Simulation summary

When Sb segregated at the Σ5 (310)[001] symmetric tilt grain boundary in bcc Mo (Mo-site substitution at the loosest site, GB area per solute 0.78 nm²) is calculated with r2SCAN (remark: this method missed its lab check), the solute segregation energy, referenced to a substitutional site in bulk Mo (negative values favour segregation) is -0.81 eV. We ran r2SCAN on sodium at the coincidence-lattice interface between the (001) faces of Mo and TiN (substitutional at the most loosely packed Mo site, 0.79 nm² per solute, 8:9 supercell matching, rotation 45°, in-plane strain in TiN of -0.7% and -0.7%) (remark: not checked against measurements; an idealized interface, with no sites tried inside the TiN) and found that its solute segregation energy, referenced to a substitutional site in bulk Mo (negative values favour segregation) is -1.66 eV.